{"formula": "Ti2IrRh", "sg": "Fm-3m", "xc": "rMS-RPBEl", "DOS within ~0.2 eV of E_F [states/eV per atom]": 1.271, "mean Fermi speed [10⁵ m/s]": 3.381}
{"formula": "TiSi2-type titanium digermanide", "case": "+2% biaxial strain parallel to (100), zero out-of-plane strain", "xc": "PBEsol", "DOS within ~0.2 eV of E_F [states/eV per atom]": 0.391, "elastic strain energy [meV/atom]": 12.35, "mean in-plane stress σ_∥ (positive = tensile) [GPa]": 5.947}
{"formula": "Al5N3As2", "sg": "Cm", "xc": "PBEsol", "DOS within ~0.2 eV of E_F [states/eV per atom]": 0.089}
{"formula": "FePt2Ni", "sg": "P4/mmm", "case": "-0.75% uniaxial deformation along [001]", "xc": "HSE06", "DOS within ~0.2 eV of E_F [states/eV per atom]": 0.248, "degree of spin polarisation around E_F [%]": -38.76, "largest on-site spin moment [Bohr magnetons]": 3.752, "elastic strain energy [meV/atom]": 0.551, "uniaxial stress (+ tensile, − compressive) [GPa]": -1.609}
{"formula": "Ti3S2Se4", "sg": "P-3m1", "xc": "LDA", "DOS within ~0.2 eV of E_F [states/eV per atom]": 0.313, "modulus of rigidity (Hill average) [GPa]": 35.71, "E_Hill [GPa]": 87.37, "single-crystal elastic constant C11 [GPa]": 136.7, "single-crystal elastic constant C12 [GPa]": 30.18, "single-crystal elastic constant C13 [GPa]": 22.22}
{"formula": "MgTi3N", "sg": "Pm-3m", "xc": "r2SCAN+SOC", "DOS within ~0.2 eV of E_F [states/eV per atom]": 0.603}
{"formula": "MnRuP4", "sg": "P2/m", "xc": "PBEsol+SOC", "DOS within ~0.2 eV of E_F [states/eV per atom]": 0.365, "largest on-site spin moment [Bohr magnetons]": 1.021, "magnitude of the largest atomic orbital magnetic moment [Bohr magnetons]": 0.020}
{"formula": "Zr2O", "sg": "P42/mnm", "xc": "PBEsol", "DOS within ~0.2 eV of E_F [states/eV per atom]": 0.519, "free-carrier plasma energy averaged over all directions [eV]": 4.023, "ab-plane unscreened plasma frequency [eV]": 4.001, "intraband plasma energy for polarisation parallel to the c axis [eV]": 4.068, "ρ × λ (directional average) [10⁻¹⁶ Ω m²]": 13.77, "in-plane ρλ product [10⁻¹⁶ Ω m²]": 14.02}
{"formula": "IrCu2Zn", "sg": "I4/mmm", "xc": "TM", "DOS within ~0.2 eV of E_F [states/eV per atom]": 0.601, "mean Fermi speed [10⁵ m/s]": 4.005}
{"formula": "CaAg3Ga2", "sg": "Cmmm", "case": "biaxially strained by +1% in the (001) plane", "xc": "MS2", "DOS within ~0.2 eV of E_F [states/eV per atom]": 0.346}
{"formula": "delta-Al3Ni2", "case": "under +1.5% shear between [0001] and [11-20]", "xc": "r2SCAN+rVV10", "DOS within ~0.2 eV of E_F [states/eV per atom]": 0.234, "elastic strain energy [meV/atom]": 0.943, "shear component of the stress tensor [GPa]": 1.537}
{"formula": "TaPt3", "sg": "Pm-3m", "case": "in the unit cell of TaRu3", "xc": "WC", "DOS within ~0.2 eV of E_F [states/eV per atom]": 1.163, "mean Fermi speed [10⁵ m/s]": 2.800}